Computed values

harmonic transition-state theory on rev-vdW-DF2 gives ScCl3* + AlI2* -> AlClI2* + ScCl2* on Al/Sc-terminated Al3Sc (111) (remark: this method missed its lab check on barriers; the barrier may be too low, as DFT didn't follow the whole path) a base-10 logarithm of the per-site forward rate constant in s⁻¹ at 200 °C and unit coverages of 6.3, a base-10 logarithm of the per-site forward rate constant in s⁻¹ at 300 °C and unit coverages of 7.5, a base-10 logarithm of the per-site forward rate constant in s⁻¹ at 400 °C and unit coverages of 8.4 and a log10(k_rev/s⁻¹) at 300 °C, per site at unit coverages of 13.1.
harmonic transition-state theory on rev-vdW-DF2 predicts that cleavage of fluorine from surface-bound MoF3, with MoF2 and F both staying adsorbed, on tetragonal MoSi2(112) terminated by silicon (remark: this method missed its lab check on barriers; further bonds break past the saddle) has a log10 k_fwd (s⁻¹) at 200 °C of 12.3, a log10 k_fwd (s⁻¹) at 300 °C of 12.5 and a log10 k_fwd (s⁻¹) at 400 °C of 12.5.